{"formula": "the reaction HCOOH* → CHOH* + O* on Ru(10-15) precovered with 8.9 CO per nm²", "case": "1.35 nm² cell", "xc": "harmonic transition-state theory on optB88-vdW//rev-vdW-DF2", "remark": "the same calculation in rev-vdW-DF2 missed its lab check on clean surfaces' barriers; the barrier may be too high, as the path starts above the reactants' lowest state; the layer rearranges into a higher form than its reference, and a lower one may exist; the search may have missed a lower arrangement of the layer", "log10 of the unblocked reaction probability per gas-surface encounter at 300 °C (no blocking by the layer)": -9.8}
{"formula": "the aqueous cleavage of the Si-Cl bond of Si(SiH3)3-Cl (a cluster model of silicon after a halogen's etch) by F⁻", "case": "3 further explicit waters, etchant at 1 mol/L, associative path", "xc": "DLPNO-CCSD(T)/CBS//B3LYP-D4 plus ωB97M-V/SMD solvation", "remark": "this method missed its lab check; rough, as its top isn't a saddle", "Gibbs free energy barrier at 25 °C (largest rise from the reactants or any preceding minimum) [kJ mol⁻¹]": 37.7, "lg(k/s⁻¹) per bond from Eyring theory at 25 °C and c(etchant) = 1 mol/L": 6.2}
{"formula": "ordered Ga0.125Al0.875N", "sg": "Cm", "case": "gold at an interstitial site, chemically ordered alloy", "xc": "r²SCAN", "remark": "this charge state isn't settled", "shortest Au–N separation, defect charge +2 [Å]": 1.92}
{"formula": "α-Al2O3", "sg": "R-3c", "case": "Si on Al's site next to Y on Al's site, charge +1, atom: Si with 6 O at 1.79 to 1.86 Å, part of the defect", "xc": "HSE06 ΔSCF on r2SCAN geometries", "remark": "such values missed their lab check; the frozen core may make Si's shifts 10 to 20% too large", "Si 2p core-level binding energy shift relative to substitutional Si on the Al site in charge state +1 [eV]": -0.15}
{"formula": "a-Ga2O3", "case": "O atom (bonded to 3 Ga; 3.49 Å from the defect) at interstitial H (charge -1; as a hydroxyl; nearest metals Ga at 2.4 Å, Ga at 2.5 Å, Ga at 2.7 Å, Ga at 2.7 Å and Ga at 2.8 Å)", "xc": "HSE06 on r2SCAN geometries", "remark": "such values missed their lab check; a learned potential made the glass; metals trap two of the electrons", "¹⁷O quadrupolar coupling constant C_Q [MHz]": 4.76}
{"formula": "hydroxylated anatase TiO2(001) with 4.7 terminal OH/nm²", "case": "reaction O-Ti(OiPr)3* → O-Ti(OH)(OiPr)2* + MeCH=CH2 (alkene elimination; following O-H* + Ti(OiPr)4 → O-Ti(OiPr)3* + iPrOH; the grafted Ti is bonded to one O and one OH of the surface), in-plane supercell area 1.28 nm²", "xc": "r2SCAN+rVV10", "remark": "not checked against measurements", "reaction energy to the separated products [eV]": 1.23, "overall reaction energy to separated products, best site found [eV]": 0.82, "reaction energy with products still adsorbed [eV]": 0.65, "E_des (product) [eV]": 0.58}
{"formula": "gas-phase reaction CH3NC(CH3)NCO → CH3NC(CH3)N + CO", "xc": "a collision-limit estimate on CCSD(T)//PBE0-D3(BJ) with Lindemann falloff", "remark": "not checked against measurements; the program warned about an electronic state; a species has a lower, rearranged form; the products need a change of spin", "log10 of the upper-bound first-order rate constant (s⁻¹) at 300 °C under 100 Pa of N2": -8.3}
{"formula": "bond scission CH3CH(CH3)OH(a) → CH3C(CH3)OH(a) + H(a) on Mo(110) with an ethylbenzene adlayer of 1.7 molecules/nm²", "case": "1.75 nm² cell, PhEt: ethylbenzene", "xc": "rev-vdW-DF2", "remark": "this method missed its lab check on clean surfaces' barriers; the search may have missed a lower arrangement of the layer; any barrier to entering the layer is left out", "apparent activation barrier, referenced to the gas-phase reactant [eV]": 0.16}
{"formula": "amorphous In-Ga-Zn-O (In:Ga:Zn = 3:1:1)", "case": "O atom (bonded to 3 In and 1 Zn; 3.69 Å from the defect) at an O vacancy with one H 3.6 Å away (charge -1; as H on metal; the missing O was bonded to 2 In and 1 Zn; the metals nearest to the vacant site are In at 1.6 Å, In at 2.1 Å, In at 2.2 Å, Zn at 2.6 Å and Zn at 3.1 Å)", "xc": "HSE06 on r2SCAN geometries", "remark": "such values missed their lab check; a learned potential made the glass; it may ionize in a larger cell; metals trap two of the electrons, and in HSE06 such forms are almost never as stable as charge +1", "¹⁷O quadrupolar coupling constant C_Q [MHz]": 3.22}
{"formula": "monoclinic hafnium(IV) oxide", "case": "complex of a calcium-on-hafnium substitution and copper at an interstitial site, charge +2, spin 1/2, about C1 symmetry, nucleus: Hf with 7 O at 2.04 to 2.23 Å, 2.1 Å from the atom with the most spin", "xc": "r2SCAN on HSE06 geometries", "site spin magnetisation (Voronoi-cell integration) [electrons]": -0.007}
{"formula": "monoclinic zirconium(IV) oxide", "sg": "P21/c", "case": "complex of an aluminum-on-zirconium substitution and a hafnium-on-zirconium substitution, charge -1, atom: Al with 6 O at 1.86 to 2.13 Å, part of the defect", "xc": "PBEsol ΔSCF on r2SCAN geometries", "remark": "such values missed their lab check, which had only other elements", "Al 2p core-level binding energy shift relative to substitutional Al on the Zr site in charge state -1 [eV]": 0.01}
{"formula": "tetragonal P42/nmc ZrO2 co-doped with Sc on 3.12% of cation sites and H on 1.56% of anion sites", "case": "σ = 0, single SQS configuration, Zr31ScO63H", "xc": "r²SCAN", "remark": "the same calculation in r2SCAN+rVV10 missed its lab check", "mean static dielectric constant at fixed strain": 54.9, "smallest principal component of the clamped static dielectric tensor": 18.3, "ε_2^S (static, ε_1^S ≤ ε_2^S ≤ ε_3^S, principal values)": 72.3, "highest principal component of the static clamped-strain permittivity": 74.0}